Simulation summary

Li2 N1 O6 P1 in R32, no. 155, Pt(Li), dopant: Pt, 25% by r²SCANh (remark: doubtful: the moment doesn't fit the electron count, so bands are partly filled on this k-mesh) → calculated largest spacing between adjacent energy levels near the Fermi level 1.391 eV, calculated electronic gap between occupied and empty levels 0.000 eV, total spin moment per cell 1.222 Bohr magnetons, largest local magnetic moment (spin contribution) 1.051 Bohr magnetons
diamond cubic Si in Fd-3m, no. 227 by HSE06 hybrid DFT → calculated largest spacing between adjacent energy levels near the Fermi level 1.174 eV, calculated electronic gap between occupied and empty levels 1.174 eV [observed: band gap = 1.1 eV (crystalline)]